Simulation summary

Hg2AsBr [R3m] was studied in LDA, where its incompressibility equals 36 GPa.